Simulation summary

1. Hf₃Sb₂O₉ (C2), element: O: HSE06, with a core hole spread of O 1s binding energies across sites (HSE06) 0.90 eV